Simulation summary

## orthorhombic CuLa2RbS4 (#63)
r2SCAN+rVV10 shifted to the HSE06 gap results
zero-frequency electronic refractive index: 2.34
optical permittivity ε_opt: 5.49
refractive index at a wavelength of 589 nm: 2.52
optical anisotropy Δn in the long-wavelength limit: 0.134
589 nm birefringence: 0.167
photon energy at which the direct absorption coefficient reaches 1 μm⁻¹: 3.09 eV

## triclinic AlFe3Na4O8 (#1)
r2SCAN+U results
conduction-band effective mass: 38.00 m0

## orthorhombic AlInCa3 (#63)
DFT-r2SCAN results
interband part of Im ε(ω) at a photon energy of 3 eV: 6.4
interband part of Im ε(ω) at a photon energy of 5 eV: 3.4

## monoclinic Sn3GaRh (#12)
DFT-r2SCAN results
shortest Rh–Ga bond length: 2.49 Å
shortest Rh–Sn bond length: 2.71 Å